First-principles data

- Y2Rh6B in Fm-3m: r²SCAN density 9.83 g/cm³, energy above competing phases -27 meV/atom, cohesive energy 5.98 eV/atom, states at Fermi level 0.65 per eV per atom